Calculated properties

| crystal | system | method | remark | thermochemical threshold energy at 0 K [eV] |
|---|---|---|---|---|
| gas-phase dissociative ionization e⁻ + Mg(iPr)2 → Mg(iPr)⁺ + iPr + 2 e⁻ | - | r2SCAN-D4//ωB97X-D3(BJ) | not checked against measurements | 8.11 |
| gas-phase dissociative electron attachment e⁻ + BMe2(dmp) → BMe2⁻ + dmp | dmp: 3-dimethylaminopropyl | PBE0-D3(BJ)//ωB97X-D3(BJ) | not checked against measurements | 4.85 |
| gas-phase dissociative ionization e⁻ + Pt(C2Me2)(CO)2 → Pt(C2Me2)(CO)⁺ + CO + 2 e⁻ | C2Me2: 2-butyne | PBE0-D3(BJ)//ωB97X-D3(BJ) | not checked against measurements | 9.49 |
| gas-phase dissociative ionization e⁻ + Ti(NCO)(NMe2)3 → Ti(NCO)(NMe2)2 + NMe2⁺ (rearranged) + 2 e⁻ | - | ωB97M-V//ωB97X-D3(BJ) | not checked against measurements | 8.99 |
| gas-phase dissociative ionization e⁻ + Pt(CO)3(CNMe) → Pt(CO)2(CNMe) + CO⁺ + 2 e⁻ | CNMe: methyl isocyanide | PBE0-D3(BJ)//ωB97X-D3(BJ) | not checked against measurements | 14.71 |
| the gas-phase dissociative electron attachment e⁻ + PMe2(OiPr) → PMe2 + OiPr⁻ | - | B2GP-PLYP-D3(BJ)//ωB97X-D3(BJ) | not checked against measurements | 1.88 |
| gas-phase dissociative ionization e⁻ + SiF3(StBu) → SiF3⁺ + StBu + 2 e⁻ | - | CCSD(T)//ωB97X-D3(BJ) | not checked against measurements | 13.17 |
| gas-phase dissociative ionization e⁻ + YEt2(NH2) → YEt2 + NH2⁺ + 2 e⁻ | - | r2SCAN-D4//ωB97X-D3(BJ) | not checked against measurements | 15.16 |
| gas-phase dissociative ionization e⁻ + GeH(NMe2)2 → GeH(NMe2)⁺ + NMe2 + 2 e⁻ | - | CCSD(T)//ωB97X-D3(BJ) | not checked against measurements | 9.62 |
| gas-phase dissociative ionization e⁻ + TeMe(NHtBu) → TeMe⁺ + NHtBu + 2 e⁻ | - | PBE0-D3(BJ)//ωB97X-D3(BJ) | not checked against measurements | 10.30 |
| gas-phase ion-pair formation e⁻ + VEt3(OH) → VEt2(OH)⁺ (rearranged) + C2H5⁻ + e⁻ | - | ωB97M-V//ωB97X-D3(BJ) | not checked against measurements | 8.75 |
| gas-phase dissociative ionization e⁻ + SbH2(OtBu) → SbH(OtBu) + H⁺ + 2 e⁻ | - | CCSD(T)//ωB97X-D3(BJ) | not checked against measurements | 16.31 |
| the gas-phase dissociative ionization e⁻ + Si(OMe)3(acac) → Si(OMe)2(acac) + OCH3⁺ (rearranged) + 2 e⁻ | acac: acetylacetonato | ωB97M-V//ωB97X-D3(BJ) | not checked against measurements | 10.19 |
| gas-phase ion-pair formation e⁻ + HfCl(NMe2)2 → HfCl(NMe2)⁻ + NMe2⁺ (rearranged) + e⁻ | - | B2GP-PLYP-D3(BJ)//ωB97X-D3(BJ) | not checked against measurements | 9.11 |
| gas-phase dissociative electron attachment e⁻ + SeMe(tBu) → SeMe⁻ + tBu | - | B2GP-PLYP-D3(BJ)//ωB97X-D3(BJ) | not checked against measurements | 0.79 |
| gas-phase dissociative ionization e⁻ + GeMe3(NiPr2) → GeMe2(NiPr2)⁺ + CH3 + 2 e⁻ | - | PBE0-D3(BJ)//ωB97X-D3(BJ) | not checked against measurements | 8.63 |